DFT results

compound, space group, theory, Ir 5d orbital occupancy per atom, occupied Ir 5d band centre relative to EF [eV], Ge 4s orbital occupancy per atom, occupied Ge 4s band centre relative to EF [eV], Ge 4p orbital occupancy per atom, occupied Ge 4p band centre relative to EF [eV]
La2ScIr3Ge4, P-4m2, r²SCAN, 8.1, -2.74, 1.4, -9.03, 2.9, -3.28